First-principles data

reaction MoO(Cp)* → Mo(Cp)* + O* on Mo(111) / harmonic transition-state theory on optB88-vdW//rev-vdW-DF2 (remark: the same calculation in rev-vdW-DF2 missed its lab check on barriers) / log10(k_1/s⁻¹), forward step, T = 200 °C 6.9 / log10(k_1/s⁻¹), forward step, T = 300 °C 8.1 / log10(k_1/s⁻¹), forward step, T = 400 °C 8.9 / log10 k_b (s⁻¹ per site, unit coverages) at 300 °C 5.1
reaction Mo((CH3)3CN)2(N(CH3)2)2* → Mo((CH3)3CN)(N(CH3)2)2* + (CH3)3CN* on Si-terminated tetragonal MoSi2(112) precovered with 15.7 Si per nm², 1.65 nm² cell / harmonic transition-state theory on optB88-vdW//rev-vdW-DF2 (remark: the same calculation in rev-vdW-DF2 missed its lab check on clean surfaces' barriers; the surface itself rearranges; the layer rearranges into a lower form than its reference; the search may have missed a lower arrangement of the layer; the layer is metastable; only an estimate, as no saddle converged; may be too fast, as any rise to the separated fragments isn't counted) / log10(k_1/s⁻¹), forward step, T = 200 °C -1.4 / log10(k_1/s⁻¹), forward step, T = 300 °C 0.9 / log10(k_1/s⁻¹), forward step, T = 400 °C 2.6 / log10 γ at 300 °C, γ = reaction probability per gas-surface collision 0.0
the reaction CH3OH* → CH3* + OH* on Ir(111) precovered with 1.9 (EtCp) per nm², 1.61 nm² cell / harmonic transition-state theory on rev-vdW-DF2 (remark: this method missed its lab check on clean surfaces' barriers) / log10(k_1/s⁻¹), forward step, T = 200 °C -7.5 / log10(k_1/s⁻¹), forward step, T = 300 °C -4.1 / log10(k_1/s⁻¹), forward step, T = 400 °C -1.7 / log10 k_b (s⁻¹ per site, unit coverages) at 300 °C -5.5 / log10(s_r) at 300 °C, with s_r the reactive sticking coefficient without blocking by the layer -14.7
splitting of SiHOC(CH3)(CHC(CH3)(O))* on Cu(111) into co-product adsorbates acetylacetonate (acac*) and SiH*, acac: acetylacetonate / harmonic transition-state theory on optB88-vdW//rev-vdW-DF2 (remark: the same calculation in rev-vdW-DF2 missed its lab check on barriers) / log10(k_1/s⁻¹), forward step, T = 200 °C 4.5 / log10(k_1/s⁻¹), forward step, T = 300 °C 5.9 / log10(k_1/s⁻¹), forward step, T = 400 °C 6.9 / log10 k_b (s⁻¹ per site, unit coverages) at 300 °C 10.4
the reaction CH3NC(CH3)NC* + O* → CH2NC(CH3)NC* + OH* on Ru(0001) / harmonic transition-state theory on r2SCAN+rVV10//rev-vdW-DF2 (remark: the same calculation in rev-vdW-DF2 missed its lab check on barriers) / log10 of the forward rate constant in s⁻¹ at 200 °C, per site at unit coverages -1.1 / log10 of the forward rate constant in s⁻¹ at 300 °C, per site at unit coverages 1.3 / log10 of the forward rate constant in s⁻¹ at 400 °C, per site at unit coverages 3.0 / log10 k_b (s⁻¹ per site, unit coverages) at 300 °C 4.6
Mo(OH)* → Mo* + OH* step on silicon-terminated Mo3Si(110) / harmonic transition-state theory on optB88-vdW//rev-vdW-DF2 (remark: the same calculation in rev-vdW-DF2 missed its lab check on barriers) / log10(k_1/s⁻¹), forward step, T = 200 °C 4.2 / log10(k_1/s⁻¹), forward step, T = 300 °C 5.5 / log10(k_1/s⁻¹), forward step, T = 400 °C 6.4 / log10 k_b (s⁻¹ per site, unit coverages) at 300 °C 10.7
cyclo[CH(O)CHCH2CH2CHCH]* → cyclo[CH(O)CHCH2CHCHCH]* + H* on Rh(211) / harmonic transition-state theory on rev-vdW-DF2 (remark: this method missed its lab check on barriers) / log10(k_1/s⁻¹), forward step, T = 200 °C 10.9 / log10(k_1/s⁻¹), forward step, T = 300 °C 11.2 / log10(k_1/s⁻¹), forward step, T = 400 °C 11.4 / log10 k_b (s⁻¹ per site, unit coverages) at 300 °C 5.3
reaction Ta((CH3)3CN)(CH3NCH2)(N(CH3)2)2* → Ta((CH3)3CN)(N(CH3)2)2* + CH3NCH2* on Al-terminated Al3Ta(110) / harmonic transition-state theory on optB88-vdW//rev-vdW-DF2 (remark: the same calculation in rev-vdW-DF2 missed its lab check on barriers; the saddle has no imaginary mode on a rigid slab) / log10(k_1/s⁻¹), forward step, T = 200 °C 2.4 / log10(k_1/s⁻¹), forward step, T = 300 °C 4.5 / log10(k_1/s⁻¹), forward step, T = 400 °C 5.9 / log10 k_b (s⁻¹ per site, unit coverages) at 300 °C 5.4
reaction TiBr4* + SiCl3* → TiBr3* + SiBrCl3* on Si-terminated TiSi(210) (axes b < c < a) / harmonic transition-state theory on optB88-vdW//rev-vdW-DF2 (remark: the same calculation in rev-vdW-DF2 missed its lab check on barriers; close to its periodic image, so may depend on the cell's size; a lower path, on which other bonds change too, may exist; the barrier may be too low, as DFT didn't follow the whole path) / log10 of the forward rate constant in s⁻¹ at 200 °C, per site at unit coverages -6.4 / log10 of the forward rate constant in s⁻¹ at 300 °C, per site at unit coverages -3.2 / log10 of the forward rate constant in s⁻¹ at 400 °C, per site at unit coverages -1.0 / log10 k_b (s⁻¹ per site, unit coverages) at 300 °C 9.2
surface reaction AlHI_ads → AlH_ads + I_ads on CoAl(110), Al/Co termination / harmonic transition-state theory on rev-vdW-DF2 (remark: this method missed its lab check on barriers) / log10(k_1/s⁻¹), forward step, T = 200 °C 6.5 / log10(k_1/s⁻¹), forward step, T = 300 °C 7.5 / log10(k_1/s⁻¹), forward step, T = 400 °C 8.2 / log10 k_b (s⁻¹ per site, unit coverages) at 300 °C 6.9
surface reaction SiH3Cl_ads → SiH3_ads + Cl_ads on CoSi(100), Co/Si termination / harmonic transition-state theory on r2SCAN+rVV10//rev-vdW-DF2 (remark: the same calculation in rev-vdW-DF2 missed its lab check on barriers; it probably has a faster way to split; the slab's lower magnetic state isn't used) / log10(k_1/s⁻¹), forward step, T = 200 °C 8.2 / log10(k_1/s⁻¹), forward step, T = 300 °C 9.1 / log10(k_1/s⁻¹), forward step, T = 400 °C 9.6 / log10 k_b (s⁻¹ per site, unit coverages) at 300 °C 7.5 / log10 γ at 300 °C, γ = reaction probability per gas-surface collision 0.0
H atom transfer from adsorbed WO(OH) to the Si-terminated (112) surface of tetragonal WSi2, leaving WO2* / harmonic transition-state theory on optB88-vdW//rev-vdW-DF2 (remark: the same calculation in rev-vdW-DF2 missed its lab check on barriers) / log10(k_1/s⁻¹), forward step, T = 200 °C 4.5 / log10(k_1/s⁻¹), forward step, T = 300 °C 5.9 / log10(k_1/s⁻¹), forward step, T = 400 °C 6.8
Al(C2H5)Br* → AlBr* + C2H5* on the Al-terminated γ-TiAl (110) surface / harmonic transition-state theory on rev-vdW-DF2 (remark: this method missed its lab check on barriers) / log10(k_1/s⁻¹), forward step, T = 200 °C 8.0 / log10(k_1/s⁻¹), forward step, T = 300 °C 8.7 / log10(k_1/s⁻¹), forward step, T = 400 °C 9.2 / log10 k_b (s⁻¹ per site, unit coverages) at 300 °C 11.6
reaction Rh(acac)* + H* → Rh* + Hacac* on Si-terminated MnP-type RhSi(011) (axes b < a < c), Hacac: acetylacetone (enol), acac: acetylacetonate / harmonic transition-state theory on optB88-vdW//rev-vdW-DF2 (remark: the same calculation in rev-vdW-DF2 missed its lab check on barriers; the saddle is only one stage's, and another may be higher; the barrier may be far too high, as the path may not begin at the reactant's lowest pose; DFT didn't follow the whole path) / log10 of the forward rate constant in s⁻¹ at 200 °C, per site at unit coverages -5.2 / log10 of the forward rate constant in s⁻¹ at 300 °C, per site at unit coverages -1.7 / log10 of the forward rate constant in s⁻¹ at 400 °C, per site at unit coverages 0.8 / log10 k_b (s⁻¹ per site, unit coverages) at 300 °C 10.2
decomposition step of surface-bound cyclic C(CH2CH3)(SiI3)CHCHCHCH to cyclic C(CH2CH3)(SiI2)CHCHCHCH plus adsorbed I on Ni/Si-terminated NiSi(111) / harmonic transition-state theory on rev-vdW-DF2 (remark: this method missed its lab check on barriers; the barrier may be too low, as DFT didn't follow the whole path) / log10(k_1/s⁻¹), forward step, T = 200 °C 7.1 / log10(k_1/s⁻¹), forward step, T = 300 °C 8.2 / log10(k_1/s⁻¹), forward step, T = 400 °C 9.0 / log10 k_b (s⁻¹ per site, unit coverages) at 300 °C -7.9 / log10 γ at 300 °C, γ = reaction probability per gas-surface collision 0.0
NH3* + Cl* → NH2* + HCl* step on the (100) surface of TiN with mixed N/Ti termination / harmonic transition-state theory on optB88-vdW//rev-vdW-DF2 (remark: the same calculation in rev-vdW-DF2 missed its lab check on barriers; freeing the products takes more than this barrier; a lower minimum lies just before the saddle; no saddle, and the path may rise further; a reactant or product has no intact minimum) / log10 of the forward rate constant in s⁻¹ at 200 °C, per site at unit coverages -5.4 / log10 of the forward rate constant in s⁻¹ at 300 °C, per site at unit coverages -2.0 / log10 of the forward rate constant in s⁻¹ at 400 °C, per site at unit coverages 0.4
dissociation of adsorbed AlFI3 into AlFI2* and I* on Al-terminated Al3Ti(110) / harmonic transition-state theory on rev-vdW-DF2 (remark: this method missed its lab check on barriers) / log10(k_1/s⁻¹), forward step, T = 200 °C 6.9 / log10(k_1/s⁻¹), forward step, T = 300 °C 7.9 / log10(k_1/s⁻¹), forward step, T = 400 °C 8.6 / log10 k_b (s⁻¹ per site, unit coverages) at 300 °C 0.1
surface reaction SiBrCl_ads → SiCl_ads + Br_ads on C54-type TiSi2(131) terminated by both Si and Ti atoms (axis convention a < b < c) / harmonic transition-state theory on r2SCAN+rVV10//rev-vdW-DF2 (remark: the same calculation in rev-vdW-DF2 missed its lab check on barriers; further bonds break past the saddle) / log10(k_1/s⁻¹), forward step, T = 200 °C 12.1 / log10(k_1/s⁻¹), forward step, T = 300 °C 12.1 / log10(k_1/s⁻¹), forward step, T = 400 °C 12.1 / log10 k_b (s⁻¹ per site, unit coverages) at 300 °C 10.3
surface reaction SiH2Cl2_ads → SiHCl2_ads + H_ads on Ti5Si3(0001), Si/Ti termination / harmonic transition-state theory on RPBE//rev-vdW-DF2 (remark: its magnetic state may differ from rev-vdW-DF2's; the program warned about an electronic state; the saddle has no imaginary mode on a rigid slab; it probably has a faster way to split) / log10(k_1/s⁻¹), forward step, T = 200 °C 8.5 / log10(k_1/s⁻¹), forward step, T = 300 °C 9.3 / log10(k_1/s⁻¹), forward step, T = 400 °C 9.8
dissociation of adsorbed COOH into adsorbed CO2 and H on Ni(111) / harmonic transition-state theory on rev-vdW-DF2 (remark: this method missed its lab check on barriers) / log10(k_1/s⁻¹), forward step, T = 200 °C 5.6 / log10(k_1/s⁻¹), forward step, T = 300 °C 7.0 / log10(k_1/s⁻¹), forward step, T = 400 °C 7.9 / log10 k_b (s⁻¹ per site, unit coverages) at 300 °C 2.7
reaction Al(CH3)* → Al* + CH3* on Al-terminated RuAl(100) / harmonic transition-state theory on r2SCAN+rVV10//rev-vdW-DF2 (remark: the same calculation in rev-vdW-DF2 missed its lab check on barriers) / log10(k_1/s⁻¹), forward step, T = 200 °C 8.4 / log10(k_1/s⁻¹), forward step, T = 300 °C 9.1 / log10(k_1/s⁻¹), forward step, T = 400 °C 9.6 / log10 k_b (s⁻¹ per site, unit coverages) at 300 °C 8.4
decomposition of adsorbed Mo(NH2)(CO)2 to adsorbed Mo(CO)2 and NH2 over the Mo/N-terminated (001) surface of β-Mo2N / harmonic transition-state theory on rev-vdW-DF2 (remark: this method missed its lab check on barriers; the surface itself rearranges) / log10(k_1/s⁻¹), forward step, T = 200 °C -2.4 / log10(k_1/s⁻¹), forward step, T = 300 °C 0.2 / log10(k_1/s⁻¹), forward step, T = 400 °C 2.1 / log10 k_b (s⁻¹ per site, unit coverages) at 300 °C 3.4
hydrogen transfer from adsorbed Ta(NH2)I2 to the N-terminated ε-TaN(10-11) surface to form adsorbed Ta(NH)I2 / harmonic transition-state theory on rev-vdW-DF2 (remark: this method missed its lab check on barriers) / log10(k_1/s⁻¹), forward step, T = 200 °C 7.6 / log10(k_1/s⁻¹), forward step, T = 300 °C 8.5 / log10(k_1/s⁻¹), forward step, T = 400 °C 9.1 / log10 k_b (s⁻¹ per site, unit coverages) at 300 °C -5.0
Ir(CH2CCH2)(CO)3 dissociation into Ir(CO)3 and CH2CCH2 on the Si-terminated (011) surface of IrSi (lattice axes b < a < c) / harmonic transition-state theory on rev-vdW-DF2 (remark: this method missed its lab check on barriers) / log10(k_1/s⁻¹), forward step, T = 200 °C 6.2 / log10(k_1/s⁻¹), forward step, T = 300 °C 7.4 / log10(k_1/s⁻¹), forward step, T = 400 °C 8.3 / log10 k_b (s⁻¹ per site, unit coverages) at 300 °C 6.2